Calculated properties

[r2SCAN meta-GGA] Al2In3P2As3 (R3m, no. 160): formation energy from the elements = -0.5 eV per atom
[HSE06 hybrid DFT] alpha′-Ga2S3 (Cc, no. 9): computed band gap = 3.0 eV; vs observed: band gap = 3.4 eV
[r2SCAN meta-GGA] Pd2Zr (I4/mmm, no. 139), constrained to the TiPd2 lattice (remark: doubtful): average band velocity magnitude at E_F = 4.148 10⁵ m/s
[GAM] AuCaSb (P63mc, no. 186): Poisson's ratio (Voigt–Reuss–Hill average) = 0.298, longitudinal acoustic velocity (polycrystalline average) = 3.028 km s⁻¹, S-wave velocity of the polycrystalline material = 1.623 km s⁻¹, elastic-constant Debye temperature T_D = 179.3 K
[rigid-ion Morse (force field)] ZnSiO3 (Amm2, no. 38) (remark: without LO-TO splitting): maximum zone-center phonon frequency (no LO-TO splitting) = 961 1/cm
[SevenNet-0 (machine-learned potential)] In4NPAs2 (R3m), +2% uniaxial strain along [1-100]: lowest zone-centre optic mode frequency (negative when imaginary) = 24.77 1/cm
[r2SCAN meta-GGA] Mg2ZnP2 (P3m1) (remark: doubtful: two programs disagree under PBEsol): κ_l,avg (300 K) = 2.042 W/m·K, c-axis lattice thermal conductivity at room temperature = 1.370 W/m·K
[r2SCAN meta-GGA] ZnAgCaSi2 (I-4m2, no. 119): a-axis lattice constant = 4.190 Å, unit-cell edge length c = 10.48 Å, mass per unit volume = 4.865 g/cm^3, mean nearest-neighbour (NN) spacing = 2.583 Å, shortest bond length from Ca to its first coordination sphere = 3.180 Å, distance from calcium to the furthest atom in its first coordination sphere = 3.354 Å
[DFT (PBEsol)] FeCrTa2 (Fm-3m, no. 225), ε_biax = +3% in the (001) plane, all other strains zero: lowest zone-centre optic mode frequency (negative when imaginary) = 147.4 1/cm
[AM05] Mn2AlGe (I4mm), +2% uniaxial strain along [110]: volume per atom = 13 A^3/atom
[r2SCAN meta-GGA] Mg4SeTe3 (Cmmm, no. 65): mass per unit volume = 4.679 g/cm^3, mean nearest-neighbour (NN) spacing = 2.880 Å, a-axis lattice constant = 8.252 Å, lattice constant b = 11.65 Å, unit-cell edge length c = 4.127 Å, average of the 6 shortest interatomic distances from the Mg site = 2.917 Å
[r2SCAN meta-GGA] Ga2Al2GeO8 (C2/m, no. 12): static ε_r = 9
[r2SCAN meta-GGA] In2CdSeTe3 (P1, no. 1): directionally averaged hole effective mass (harmonic mean) = 0.275 m0, maximum zone-centre vibrational frequency of the computational cell = 192.5 1/cm
[HSE06 hybrid DFT] AlFeMnW (F-43m, no. 216): lowest zone-centre optic mode frequency (negative when imaginary) = 187.2 1/cm
[MACE-MPA-0 (machine-learned potential)] Pt4Ru2Sc5Zr (I4/mmm, no. 139): volume per atom = 18 A^3/atom
[v2-sregTM] AlGaMn (P42/mmc, no. 131): magnetization M = 0.5 μB/atom